NbTi2W3N6 (P3m1), at 7.5 GPa / r²SCAN / electronic DOS in a window of about ±0.4 eV centered on the Fermi energy: 0.384 states/eV per atom
AlB5P6 (Amm2) / vdW-DF-C09 / electronic DOS in a window of about ±0.4 eV centered on the Fermi energy: 0.064 states/eV per atom
Sn2Ge7Pb3 (P3m1) / PBE / electronic DOS in a window of about ±0.4 eV centered on the Fermi energy: 0.259 states/eV per atom
W6CdSiSe6 (P-6) / PBE / electronic DOS in a window of about ±0.4 eV centered on the Fermi energy: 0.341 states/eV per atom